* HfZr$_2$TiO$_8$ [Pm, No. 6], neutral zirconium vacancy (site 1 of 2), 24-atom simulation cell, with respect to the elemental phases: MACE-MPA-0+D3(BJ) (machine-learned potential) formation energy 13.70 eV
* LiAlCo4Se8 [F-43m], neutral Li-on-Co antisite, 28-atom cell, from the pure elements: MACE-MPA-0 (machine-learned potential) formation energy -0.43 eV
* Hf$_3$ZrS$_8$ [C2/m, No. 12], neutral sulfur vacancy (site 3 of 4), 24-atom simulation cell, with respect to the elemental phases: MACE-MPA-0 (machine-learned potential) (remark: doubtful: it includes the strain energy of another functional's geometry) formation energy 3.24 eV
* GeSi$_3$O$_8$ [Cmmm, No. 65], neutral silicon vacancy (site 2 of 2), 24-atom simulation cell, with respect to the elemental phases: rSCAN (remark: doubtful: it includes the strain energy of another functional's geometry) formation energy 15.02 eV